Simulation summary

r2SCAN gives Li₂Si₂O₅ (Aem2) a magnetic moment per atom of 0.00 Bohr magnetons per atom.
r2SCAN predicts that NbW7O24 (P1) (remark: the magnetic order is undecided) has a magnetic moment per atom of 0.03 Bohr magnetons per atom.
r2SCAN+rVV10 gives Li5Mn2BiP2 (I4/mmm) a magnetic moment per atom of 0.00 Bohr magnetons per atom.
r2SCAN predicts that the lithium oxide LiO₃ (Cmc2₁) has a magnetic moment per atom of 0.00 Bohr magnetons per atom.
PBE gives the zinc indium sulfide ZnIn₂S₄ (Cmmm) a magnetic moment per atom of 0.00 Bohr magnetons per atom.
PBE gives the lithium hafnium iridium germanide LiHfIrGe (F-43m) a magnetic moment per atom of 0.00 Bohr magnetons per atom.
r2SCAN+U predicts that K₂NiIO₆ (P1) (remark: the magnetic order is undecided) has a magnetic moment per atom of 0.10 Bohr magnetons per atom.
PBE predicts that rocksalt LuN has a magnetic moment per atom of 0.00 Bohr magnetons per atom.
PBE gives HgMnF6 (R-3) a magnetic moment per atom of 0.38 Bohr magnetons per atom.
r2SCAN gives V₄C₂N (P6₃/mmc) a magnetic moment per atom of 0.00 Bohr magnetons per atom.
PBE predicts that LiLaSiS₄ (Ama2) has a magnetic moment per atom of 0.00 Bohr magnetons per atom.
r2SCAN gives the cobalt gallium sulfide Co₄GaS₈ (F-43m) (remark: the magnetic order is undecided) a magnetic moment per atom of 0.07 Bohr magnetons per atom.
PBE gives Mn₃Fe₃SiP₂ (P-62m) a magnetic moment per atom of 1.44 Bohr magnetons per atom.
r2SCAN+D4 gives Si₂H₃ClF₄ (R3m) a magnetic moment per atom of 0.00 Bohr magnetons per atom.
HSE06 predicts that the thallium lutetium fluoride TlLuF₄ (Pbcm) has a magnetic moment per atom of 0.00 Bohr magnetons per atom.
HSE06+D3 predicts that Sr(IO3)2 (P3) has a magnetic moment per atom of 0.00 Bohr magnetons per atom.